Computed values

crystal & symmetry & method & result \\
\hline
In₅SiSr₅ & P6̄m2 & r2SCAN & real part ε1 of the complex permittivity for 633 nm light -3.2; ε2 at 633 nm 22 \\
AsLi₆P & P6̄m2 & r2SCAN+SOC & r2SCAN band gap with spin-orbit coupling 0.97 eV \\
AtClSe & P1 & r2SCAN+rVV10 & atomic volume 38 A^3/atom \\
Cu₄Mg₃Zr₂ & P3̄m1 & r2SCAN & atomic volume 17 A^3/atom \\
Al₃Ga₂Zr & C2/c & r2SCAN & 400–700 nm absorption cross section per volume of a sphere in water in the small-particle limit 8.3 μm²/μm³; 700–1350 nm absorption cross section per volume of a sphere in water in the small-particle limit 3.3 μm²/μm³ \\
Al₄CoIr₂ & R3̄m & r2SCAN & abs(m_spin) on Co (SOC) 0.96 Bohr magnetons; net spin magnetic moment including spin–orbit interaction 0.75 μB per formula unit \\
PdRh₃Sc₄ & P4/mmm & r2SCAN & reflectance (λ = 450 nm) 28 %; reflectance (λ = 550 nm) 45 %; reflectance (λ = 633 nm) 56 %; reflectance (λ = 650 nm) 57 % \\
Cu₂Sr₅Zn & I4/mcm & r2SCAN & magnetic polarization J 0.010 T; electron spin polarisation at εF -1 % \\